Formula; Symmetry; System; Functional; Remark; Result; measured
ordered Zr0.25Ti0.75O2; Cmmm, #65; neutral V_O defect (site 2 of 3), periodic cell with 24 atoms; GGA-PBEsol; doubtful; "net spin magnetic moment per cell 0.227 μ_B; maximum site-projected spin moment 0.106 μ_B"; -
α-tin monoxide; -; 2D slab, 1-layer; r²SCAN+D3(BJ); -; ionization potential (IP) 5.71 eV; SnO (P4/nmm): ionisation energy 4.65 eV (film, p-type, measured in air, photoelectron spectroscopy in air)
lithium indium telluride; P3m1, #156; -; r²SCAN0; -; "calculated largest energy gap near the Fermi level 1.560 eV; calculated gap between the highest occupied and lowest unoccupied levels 1.560 eV"; LiInTe2 (tetragonal, I-42d): band gap 1.5 eV (direct)
MoB4; Immm; -; GGA-PBE; -; electronic density of states near the Fermi level (within about 0.4 eV) 0.096 states/eV per atom; -